First-principles data

ZrS₂ in No. 166, sheet, layer count 3 by r2SCAN+D3(BJ)-ATM => cleavage energy E_cl 0.26 J/m2
InGa₇AsP₇ in No. 6, far configuration by r2SCAN+D3(BJ)-ATM+SOC (remark: doubtful: it includes the strain energy of another functional's geometry) => pair interaction energy (negative = attractive) 0.095 eV
Ga₂AlP₂As in No. 156, point defect Sn_P (site 3 of 4), 1-in-12 replacement by SG4 => energy of substitution 1.89 eV
AgCu₃ in No. 166 by EAM (force field) (remark: without LO-TO splitting) => highest phonon wavenumber at q = 0 (without LO–TO splitting) 259 cm⁻¹
WTaAs3 in C2/m, (100) surface, 16.6 Å film by GGA-PBEsol => DOS within ~0.2 eV of E_F 0.516 states/eV per atom
Ag₂CuVTe₄ in No. 111, point defect Va_Cu (q = 0), supercell size: 32 atoms by HSE06 hybrid DFT => calculated largest energy gap near the Fermi level 1.179 eV, calculated energy gap between occupied and unoccupied states 0.000 eV
Hf₂S₃, (010) film, thickness ≈ 11 Å by GGA-PBEsol => WF 4.05 eV
TaNbN in No. 164, point defect Va_N (q = 0) (next to 6 Ta), 24-atom supercell, referenced to the pure elements by GGA-PBEsol => formation energy E_f 3.16 eV
MoRh₃Al₂ in No. 123, (110) surface plane, 8.1-Å-thick slab by WC (remark: doubtful: it includes the strain energy of another functional's geometry) => γ_surf 2.35 J/m2
Hf2Te3 in P21/m, (010) surface, 9.7 Å film by GGA-PBEsol => DOS within ~0.2 eV of E_F 0.415 states/eV per atom
Ag₃PSe₄ in No. 31, point defect Cr_Ag (site 2 of 2), 1-in-12 replacement by DSH => calculated largest energy gap near the Fermi level 0.980 eV, calculated energy gap between occupied and unoccupied states 0.980 eV, cell spin magnetic moment 5 Bohr magnetons, largest single-site spin moment (m_max) 4.231 Bohr magnetons
RbTlBr₃ in No. 148, point defect Ba_Rb, 1-in-6 replacement by r2SCAN meta-GGA (remark: doubtful: the moment doesn't fit the electron count, so bands are partly filled on this k-mesh) => cell spin magnetic moment 0.556 Bohr magnetons, largest single-site spin moment (m_max) 0.140 Bohr magnetons
Mg₈La in No. 139 by GGA-PBEsol => mean atomic volume 24.4 Å^3/atom
PtCu2Al2 in P3m1 by MACE-MPA-0 (machine-learned potential) => elastic stiffness coefficient c44 45.24 GPa, VRH Poisson's ratio 0.312, isotropic aggregate V_P 4.846 km/s, transverse sound velocity v_t of the polycrystalline aggregate 2.530 km/s, Debye temperature derived from elastic moduli 341.1 K
Pd6AuZn2, (010) film, about 11 Å thick ({001} on the underlying tetragonal axes) by HSE06 hybrid DFT (remark: doubtful) => DOS within ~0.2 eV of E_F 0.353 states/eV per atom
MnAsSe, (001) film, thickness ≈ 8 Å, indices referred to the ordered cell by GGA-PBEsol => magnetic moment 0.40 Bohr magnetons per atom
HfSnGe₂O₈ in No. 65, (010) surface plane, 9.9-Å-thick slab by HSE06 hybrid DFT => average distance from each atom to its closest neighbor 1.922 angstrom, vertical distance between the film's topmost and bottommost nuclei 9.052 angstrom, smallest interatomic separation 1.824 angstrom
Zr3Ru2NiGa3 in P-62m by HSE06 hybrid DFT => DOS within ~0.2 eV of E_F 0.535 states/eV per atom
Ti₃Cu₂Al₄ in No. 12, (110) surface plane, 11.2-Å-thick slab by HISS => WF 3.99 eV
weberite Sr₂Sb₂O₇, point defect Va_Sb (q = 0) (site 1 of 2), 44-atom supercell, referenced to the pure elements by r2SCAN meta-GGA => formation energy E_f 14.42 eV
YRhZn in P-62m by GGA-PBEsol => calculated band gap 0.00 eV
MnTe₂ in No. 164, sheet, layer count 3 by DFT-LDA => cleavage energy E_cl 0.34 J/m2
Cd₂Zn₂S₃Te in No. 160, (11-20) surface plane, 8.1-Å-thick slab by HSE06 hybrid DFT => calculated minimum direct band gap 2.454 eV
D03-ordered Fe₃Al, point defect Pt_Fe (next to 4 Al and 4 Fe), 16.7% Pt doping by HSE06 hybrid DFT => DOS within ~0.4 eV of E_F 0.355 states/eV per atom, spin polarization near E_F -30.63 %, cell spin magnetic moment 14.18 Bohr magnetons, largest single-site spin moment (m_max) 3.108 Bohr magnetons